Within r2SCAN-D4/SMD//B3LYP-D4, the hydrolytic splitting of the Ge–Ge bond of the Ge model cluster GeH(OH)$_2$-GeH$_3$ in water with the help of H$_3$PO$_4$ (3 additional explicit water molecules, 1 M etchant, direct pathway without adduct formation) (remark: this method missed its lab check; the change with temperature is unreliable; ωB97M-V's barriers for Ge and SiGe are far above those from measured etch rates) is found to have a lg(k/s⁻¹) per bond from Eyring theory at 80 °C and c(etchant) = 1 mol/L of -9.7 and a lg(k/s⁻¹) per bond from Eyring theory at 160 °C and c(etchant) = 1 mol/L of -7.5. Within ωB97M-V/C-PCM//B3LYP-D4, the Si–H bond-breaking reaction of the model silicon cluster SiH(SiH$_3$)$_2$-H with HF$_2$⁻ in water (cluster-continuum, 1 added explicit waters, etchant at 1 M, addition–elimination via an adduct) (remark: this method missed its lab check; the change with temperature is unreliable; rough, as its top isn't a saddle; with so few waters the barrier may be far off) is found to have a lg(k/s⁻¹) per bond from Eyring theory at 80 °C and c(etchant) = 1 mol/L of -0.6.